Computed values

the aqueous reaction H2O + SiF(OH)2(OSiH3) → SiH3(OH) + SiF(OH)3, undissociated molecules at 1 mol/L in pure water, no explicit solvent by DLPNO-CCSD(T)/CBS//B3LYP-D4 plus ωB97M-V/SMD solvation (remark: checked against only a few measurements) → Gibbs energy of reaction at 25 °C 6.0 kJ/mol
hydroxylated α-Al₂O₃(0001) surface (15.3 bridging OH nm⁻²), reaction O-H* + GaMe3 → O-GaMe2* + CH4 (first ligand exchange), 1.37 nm² simulation cell by r2SCAN+rVV10 → zero-point correction to the activation barrier (from the adsorbed state) -0.13 eV, zero-point correction to the transition-state energy (relative to the separated reactants) -0.11 eV, zero-point correction to the adsorption energy before reaction 0.02 eV, zero-point correction to the reaction energy (from the separated reactants to the separated products) -0.05 eV
Si(100)-(2×1) fully covered by NH₂–Si–Si–H dimers, all oriented the same way within the row, etch step (*Si)2(*SiH)Si(NH2) + H2O(g) + H2O(g) → (*Si)2(*SiH)Si(OH) + H2O(g) + NH3(g) (H2O replacing NH2, with a second H2O as the proton's relay), lateral cell size: 1.18 nm² by transition-state theory on rev-vdW-DF2//r2SCAN+rVV10 (remark: r2SCAN+rVV10 missed its lab check on barriers) → log10 of the rate constant of crossing the barrier in s⁻¹ (from the adsorbed state, 25 °C) -1.5, log10 of the rate constant of crossing the barrier in s⁻¹ (from the adsorbed state, 250 °C) 3.5, log10 of the rate constant of crossing the barrier in s⁻¹ (from the adsorbed state, 600 °C) 6.0
carbon (C) (space group Fd3̄m), C primary knock-on atom (PKA), 4-fold coordinated by C, 184 atoms in the cell, 0 K, knock-on direction ≈3° from [100] and 52° from an outward bond vector, C atom 3.5 Å ahead and 0.2 Å off that line, one run with recoil energy 32.6 eV by r2SCAN molecular dynamics → kinetic energy of the struck atom (at 23.96 fs) 0.00 eV, kinetic energy of the struck atom (at 37.95 fs) 0.59 eV, kinetic energy of the struck atom (at 53.38 fs) 0.58 eV, kinetic energy of the struck atom (at 80.5 fs) 0.05 eV, kinetic energy of the struck atom (at 121.67 fs) 0.18 eV
H₂ adsorbed on the Mo(321) surface precovered with 10.8 × 10^14 O atoms/cm², periodic surface cell of 1.11 square nanometres by rev-vdW-DF2 → net Bader charge on the adsorbate 0.00 e, work function change on adsorption -0.18 eV, highest harmonic wavenumber of the adsorbate 4226 cm-1
a regular Si-O bond near the interface of orthorhombic Hf0.5Zr0.5O2(100) on amorphous SiO2, 0.6 Å into the amorphous SiO2 from interface 1, total charge 0, reaction: among the atoms of Si-O + H2O, a step that breaks Hf-O, Hf-O and O-H and forms Hf-O and O-H by DFT (r2SCAN) (remark: one path at one site in one model; a more direct path may be much lower; not checked against measurements) → energy of the transition state relative to the neutral site alone and H2O in the gas 0.79 eV
splitting of chemisorbed SiCl₂CH₃ into adsorbed SiClCH₃ and a chlorine adatom on Si-terminated WSi₂(112) with the tetragonal structure by harmonic transition-state theory on rev-vdW-DF2 (remark: this method missed its lab check on barriers; no saddle, as the path falls straight to the products) → log10 of the forward rate constant in s⁻¹ (200 °C) 9.9, log10 of the forward rate constant in s⁻¹ (300 °C) 10.3, log10 of the forward rate constant in s⁻¹ (400 °C) 10.5, log10 of the backward rate constant in s⁻¹ (300 °C, per site at unit coverages) 7.2
GaAs (space group F-43m), C on As's site at the Ga core of the 30° Shockley partial, Burgers vector 1/6⟨112⟩, line along ⟨110⟩, glide plane (111), core structure: glide set, with its core atoms paired along the line, one defect per 16.0 Å of line by HSE06 on r2SCAN geometries (remark: the same calculation in r2SCAN missed its lab check in Si; includes the potential of a charged line, which depends on the cell) → binding energy to the dislocation (positive if they attract, Fermi level at mid-gap, charge +1 at the core and -1 in the bulk) 0.32 eV, binding energy to the dislocation (positive if they attract, charge -1) 0.16 eV